With r2SCAN (on a learned potential's structures, which DFT didn't relax again where its forces were small, with any size correction from that potential's own relaxations), we obtain for pyrochlore lanthanum dititanate (ion: O, by: vacancy, directions: 3) a migration barrier E_m for 3D O diffusion by the vacancy mechanism of 0.36 eV.
With r2SCAN (on a learned potential's structures, which DFT didn't relax again where its forces were small, with any size correction from that potential's own relaxations), we obtain for ReO3-type uranium trioxide a migration barrier E_m for 3D O diffusion by the vacancy mechanism of 0.66 eV.